compound	space group	system	method	remark	result
amorphous carbon-doped silicon oxide (SiCOH) with a methyl/Si molar ratio of two thirds (represented by Si₂₇C₁₈O₄₅H₅₄)	-	reaction Si-O + NH3 → Si-NH2 + H-O of one molecule with one Si-O bond, pre-reaction complex at one 1.63 Å bond chosen for a low-energy transition state, attacked Si bonded to 4 O, leaving O bonded to 2 Si, Si–O–Si angle 126°	r2SCAN+rVV10	the glass is a bond-switching model	Si–O distance (attacked atom to leaving atom) 1.63 Å; Si–N_mol distance at the attacked Si 3.91 Å; r(N_mol···H_transferred) 1.02 Å; distance between the leaving O and the transferred H 3.39 Å
amorphous In-Ga-Zn-O (In:Ga:Zn = 3:1:2)	-	In atom (neighbours O at 2.11, 2.14, 2.15, 2.22, 2.31 and 2.44 Å; nearest metal Ga at 3.03 Å; 2.78 Å from the defect) at interstitial H (charge +1; as a hydroxyl; nearest metals In at 2.6 Å, In at 2.7 Å, In at 2.8 Å, Ga at 2.8 Å and In at 2.9 Å)	LAK on r2SCAN geometries	such values missed their lab check, which had only other elements; a learned potential made the glass	C_Q(¹¹⁵In) -236 MHz; EFG tensor asymmetry 0.17
gas-phase reaction Zr(hmds)(OMe)3 → Zr(OMe)3 + hmds	-	hmds: bis(trimethylsilyl)amido	r2SCAN-D4//PBE0-D3(BJ)	not checked against measurements	bond dissociation energy at 298 K (as an enthalpy) 422.0 kJ mol⁻¹
a Ge dangling bond (backed by two Ge and one Si) near the interface of SiO2 on relaxed Si0.25Ge0.75(001)	-	0.5 Å into the Si0.25Ge0.75 from interface 2, total charge 0, reaction: Ge• + H2 → Ge-H + H	DFT (r2SCAN)	one path at one site in one model; the released atom ends up bonded, not free; the same calculation in HSE06 missed its lab check	energy of the initial state with respect to the neutral dangling bond plus free H₂ -0.02 eV; reaction energy from isolated reactants to isolated products 1.47 eV
clean (0001) surface of ruthenium	-	reaction [C6H15O3Si]* + Hf(NEtMe)4 → NEtMe* + [C6H15O3Si]Hf(NEtMe)3* (Hf(NEtMe)4 = tetrakis(ethylmethylamido)hafnium) at a full inhibitor layer of trimethoxy(propyl)silane (bound by Si(nPr)(OMe)3 → SiC6H15O3* + ½ H2; 1.9 per nm²), 10 Pa gas pressure, 1.57 nm² cell	transition-state theory on r2SCAN+rVV10	not checked against measurements; with estimated vibrations	base-10 logarithm of the Arrhenius A factor for reaction from the adsorbed precursor state in s⁻¹ at 250 °C 9.7; log10 of the forward rate constant from the adsorbed state (s⁻¹) at 250 °C -14.5
GaN:Sc (33.3 cat%), layered hexagonal structure with the layers fixed flat	-	film constrained in plane to the (0001) net of the wurtzite phase, equibiaxial strain -2%, alloy modeled by one Ga₃₂Sc₁₆N₄₈ SQS	DFT (r2SCAN)	the same calculation in HSE06 missed its lab check	calculated bandgap (counting any defect levels) 2.7 eV
gaseous Ta(OH)4	-	name: tetrahydroxotantalum	ωB97M-V//ωB97X-D3(BJ)	-	Ta(5d) character of the hole left by vertical ionisation 62 %; Ta(6s) character of the hole left by vertical ionisation 21 %; O(2p) character of the hole left by vertical ionisation 13 %; share of the vertical-ionization hole orbital not accounted for by the isolated atoms' occupied shells 4 %; root-mean-square radius of the orbital emptied on vertical ionisation 1.5 Å
monoclinic HZO	Pc	Ge at the Hf position, polar orthorhombic phase, Hf and Zr in alternate (001) planes, charge -1, spin 1/2, about C1 symmetry, nucleus: Zr with 7 O at 2.06 to 2.29 Å, 3.45 Å from the atom with the most spin	hybrid DFT (HSE06)	this charge is never the stable one	integrated spin magnetization in the atom's Voronoi volume 0.003 electrons; s-orbital spin population in the atom's PAW sphere 0.001 electrons; d-projected spin magnetization within the atom's PAW sphere 0.002 electrons
amorphous In-Ga-Zn-O (In:Ga:Zn = 2:3:1)	-	Ga atom (neighbours O at 1.85, 1.88 and 1.91 Å; nearest metal Ga at 3.00 Å; 2.28 Å from the defect) with the most spin in its sphere at an O vacancy holding one H (charge 0; as H on metal; the missing O was bonded to 1 In, 1 Ga and 1 Zn; nearest metals In at 1.9 Å, Zn at 2.1 Å, Ga at 2.3 Å, In at 3.3 Å and In at 3.4 Å)	LAK on r2SCAN geometries	not checked against measurements; a learned potential made the glass; it may ionize in a larger cell; the isotropic part lacks core polarization; this form is never the stable one in HSE06	⁶⁹Ga Fermi-contact hyperfine constant 3603 MHz; smallest-magnitude ⁶⁹Ga A-tensor principal value 3516 MHz; gallium-69 principal hyperfine parameter A of intermediate magnitude 3517 MHz; largest-magnitude principal value of the ⁶⁹Ga hyperfine tensor 3775 MHz
the gas-phase dissociative electron attachment e⁻ + GeCl2(OH)2 → GeCl(OH)2⁻ + Cl	-	-	B2GP-PLYP-D3(BJ)//ωB97X-D3(BJ)	not checked against measurements	E_th (thermochemical, 0 K) 0.92 eV
lanthanum and gadolinium co-doped monoclinic Hf₀.₅Zr₀.₅O₂ (P21/c) on 3.12% and 3.12% of cation sites respectively, with 1.56% of O sites vacant for charge compensation	-	zero stress, one Hf₁₅Zr₁₅LaGdO₆₃ special quasirandom structure (SQS)	hybrid DFT (HSE06)	not checked against measurements	min(a_pc, b_pc, c_pc) 5.164 Å; pseudocubic lattice parameter b_pc, with a_pc ≤ b_pc ≤ c_pc 5.214 Å; longest pseudocubic axis 5.337 Å
orthorhombic ScCoB₄	Pbam	after r2SCAN structural relaxation, unit cell with c < a < b	DFT (r2SCAN)	-	areal ballistic conductance for transport normal to the (111) plane 0.376 ×10¹⁵ S/m²
amorphous In-Ga oxide (In:Ga = 3:1)	-	O atom (neighbours Ga at 1.82 Å (which has 4 O), In at 2.14 Å (5 O), In at 2.19 Å (5 O)), defect-free, quenched sample 3	HSE06 ΔSCF on r2SCAN geometries	not checked against measurements; a learned potential made the glass	O 1s core-level binding energy shift relative to the O average in the defect-free film 0.19 eV
P42/nmc tetragonal Hf₀.₅Zr₀.₅O₂:N (3.12% of anion sites) with charge-compensating V_O (1.56% of O sites)	-	on a (001) polar-phase template at 0% epitaxial strain, in its own energetically favored orientation, one Hf₁₆Zr₁₆O₆₁N₂ quasirandom configuration	DFT-LDA	the same calculation in r2SCAN+rVV10 missed its lab check; linear only in small fields	orientationally averaged static dielectric constant, clamped cell 45.6; static ε^S_33 in the film frame, with the fourfold axis in the film plane 61.8; lowest principal static dielectric constant at constant strain 20.5; intermediate principal value of the clamped static dielectric tensor 50.5; largest principal static dielectric constant at fixed strain 65.9
a-Si₃N₄ with 4.3 NH₂/nm² and 4.3 NH/nm²	-	reaction N-H* + MoO2Br2 → N-MoO2Br* + HBr at a full inhibitor layer of acetylacetone (enol) (bound by Hacac + NH2* → C5H7O2* + NH3; 3.4 per nm²), simulation cell cross-section 1.16 nm²	r2SCAN+rVV10	not checked against measurements; its edge-sharing tetrahedra may be unusually reactive; one patch of a glass that a learned potential made; other bonds change too; the slab has a lower form	reaction energy before product desorption, relative to the separated reactants 0.07 eV
decomposition of surface-bound Zn(C₂H₅)Cl to surface-bound Zn(C₂H₅) and chlorine adatom on Ir(111)	-	-	rev-vdW-DF2	this method puts whole depositions too far uphill; a bond is so stretched that an adsorbate may be little more than its pieces	reaction energy relative to isolated adsorbed species, without coadsorbate interactions -0.22 eV
monoclinic HfO2	P21/c	Ag on Hf's site, in the growth that favours it most, with chemical potentials relative to the elements of 0 eV for Ag and -9.21 eV for Hf	r2SCAN with HSE06 band edges	not checked against measurements	formation energy at the VBM for charge state +1 3.41 eV; formation energy at the VBM for charge state 0 4.28 eV; formation energy at the VBM for charge state -1 5.39 eV; formation energy at the VBM for charge state -2 7.60 eV; formation energy at the VBM for charge state -3 10.64 eV; defect formation energy at mid-gap 1.92 eV
gas-phase protolysis SiH3N(CH3)2 + CH3OH → SiH2(N(CH3)2)(OCH3) + H2	-	-	ωB97M-V//ωB97X-D3(BJ)	-	Eckart tunnelling correction κ for the highest-energy TS at 100 °C 2.8; Eckart tunnelling correction κ for the highest-energy TS at 200 °C 1.8; Eckart tunnelling correction κ for the highest-energy TS at 300 °C 1.5; Eckart tunnelling correction κ for the highest-energy TS at 400 °C 1.3
benzene adsorbed on bare monoclinic ZrO2(-111)	-	coverage 0.75 per nm², intact	HSE06-D3//r2SCAN+rVV10	-	E_slab+ads − E_slab − E_ads,free -1.05 eV
a-SiO₂ (4.1 OH/nm²)	-	band of the antisymmetric deformation of CH3 bonded to O (4 modes per cell) at the reacting site after the step O-H* + SiPh(OMe)3 → O-SiPh(OMe)2* + MeOH, supercell cross-section 1.5 nm²	DFT (PBEsol)	such values missed their lab check in r2SCAN+rVV10; one small patch, and a learned potential made the glass; the product may have lower forms	ω_harm (intensity-weighted mean) 1426 cm^-1
reaction ZrS₂(g) + e⁻ → ZrS(g) + S⁻(g)	-	-	ωB97M-V//ωB97X-D3(BJ)	not checked against measurements; a ground state's spin is unsure; spin-contaminated	E_th (thermochemical, 0 K) 2.89 eV
wurtzite ZnO	P63mc	Ge on Zn's site, charge +2, no free-carrier scattering, 1e20 defects/cm³, averaged over directions	HSE06 (partly with r2SCAN force constants) + T-matrix and Boltzmann transport	the same calculation in r2SCAN missed its lab check on dopants that give free carriers; the defect's scattering is probably a little low	phonon heat conductivity at a temperature of 200 K 65.5 W/(m K); phonon heat conductivity at a temperature of 400 K 30.4 W/(m K); phonon heat conductivity at a temperature of 600 K 19.3 W/(m K)
InGaZnO₄ (amorphous, quench rate = 3 K/ps)	-	O atom (neighbours Ga at 1.80 Å (which has 4 O), Zn at 1.96 Å (4 O), In at 2.16 Å (5 O)), pristine, quenched model 1, 1 eV broadening, energies calibrated against the measured ZnO peak	r2SCAN with half a core hole	such values missed their lab check; a learned potential made the glass	X-ray absorption onset E_onset at the O K edge (0.25 Mb criterion) 531.77 eV; centre of gravity of the oxygen K-edge X-ray absorption spectrum over 528–548 eV 538.92 eV; energy of the 1st of 6 peaks in the oxygen K-edge X-ray absorption spectrum 533.4 eV; hν at the 2nd of 6 O K-edge absorption maxima 535.2 eV; energy of the 3rd of 6 absorption maxima at the oxygen K edge 537.2 eV; O K-edge XANES peak energy (peak 4 of 6) 543.2 eV
NH₂ on amorphous Al₂O₃ with fluorine at 7.2 per nm²	-	molecularly adsorbed at 0.90 per nm²	RPBE-D3//r2SCAN+rVV10	not checked against measurements; one small patch, and a learned potential made the glass; the surface is metastable, as it has a lower form	E_slab+ads − E_slab − E_ads,free -1.33 eV
bare Pnma-NiSi(010) (shortest cell edge along b)	-	surface Si atom (bonded to 4 Ni and Si, and to Cl of the adsorbate; level with the adsorbate-free surface's top heavy atom) beside intact adsorbed AlCl3, surface coverage 0.89 nm⁻²	RPBE ΔSCF on r2SCAN+rVV10 geometries	its lab check passed, but had no case like this; the thin slab distorts; the surface is metastable, as it has a lower form	Si 2p3/2 BE (vs. E_F, one-point calibration to experiment) 100.00 eV; silicon 2p3/2 core-electron binding energy shift (ΔCEBE) from the same level in the substrate 0.32 eV
substitutional Si on the Hf site in the Ti₃AlC(001)/m-HfO₂(001)/Ti₃AlC(001) metal–insulator–metal stack	-	2.9 Å from the outermost electrode plane at interface 1, site bonded to 6 O, 7.5×10¹³ cm⁻²	DFT (PBEsol)	one site in one model; not checked against measurements	defect formation energy (DFE) at the electrode E_F for Si and Hf(hcp) reservoirs 2.78 eV
H-covered Ni(110) at a coverage of 17.7 H atoms/nm², starting from the clean surface	-	reaction H(g) → H(surface), 0.68 nm^2 surface supercell	rev-vdW-DF2//r2SCAN+rVV10	r2SCAN+rVV10 missed its lab check; its electronic state is in doubt	mean ΔE_rxn from zero up to this coverage -2.85 eV
surface dissociation step CH₂CC* + * → CHCC* + H* on Al/Sc-terminated Al₃Sc(111)	-	-	harmonic transition-state theory on RPBE//rev-vdW-DF2	-	log10(k_1/s⁻¹), forward step, T = 200 °C 7.3; log10(k_1/s⁻¹), forward step, T = 300 °C 8.2; log10(k_1/s⁻¹), forward step, T = 400 °C 8.8; log₁₀(k_−1/s⁻¹), reverse step, per site with θ = 1 for each reacting adsorbate, T = 300 °C 5.8
a-InZnO (In:Zn = 5:1)	-	O atom (bonded to 3 In and 1 Zn; 3.80 Å from the defect) at interstitial H (charge +1; as a hydroxyl; nearest metals In at 2.6 Å, In at 2.7 Å, In at 2.9 Å, In at 3.0 Å and In at 3.2 Å)	DFT (r2SCAN)	not checked against measurements; a learned potential made the glass; without the cell's charged background, about 0.2 eV higher per unit of positive charge; with the core hole its sign may differ	O 1s binding energy shift in the initial-state approximation, relative to the O mean in the pristine film 0.19 eV; O 1s binding energy shift in the initial-state approximation, relative to the same atom without the defect 0.10 eV
the gas-phase dissociation InH2(PH3) → InH(PH3) + H	-	-	CCSD(T)//ωB97X-D3(BJ)	not checked against measurements	BDE at 0 K 1.53 eV
Si substituting for Ti at the metastable form of the coincidence interface of C54 TiSi2(001) with N-terminated wurtzite AlN(000-1)	-	one antisite atom per 0.79 nm², matched at 4:9 surface cells, rotated by 0.1°, AlN strained by 2.5% and 1.9%, with a the shortest axis and c the longest	RPBE	the same calculation in r2SCAN missed its lab check; an idealized interface, with no sites tried inside the AlN; the clean interface may be only metastable; the conductor would break within itself first	negative of the Rice–Wang embrittling potency for an antisite atom on the TiSi₂ fracture surface -0.32 eV
Ca-doped polar orthorhombic Hf₀.₅Zr₀.₅O₂ (Pca2₁) with Ca on 3.12% of cation sites and charge-compensating vacancies on 1.56% of O sites	-	zero stress, one Zr₁₆Hf₁₅CaO₆₃ special quasirandom structure (SQS)	DFT-LDA	-	orientationally averaged static dielectric constant, clamped cell 23.0; static k value along the long a-axis at fixed strain 20.1; strain-clamped static dielectric constant ε_bb 24.5; static dielectric tensor component ε_33 at fixed strain, with 3 along the polar axis c 24.3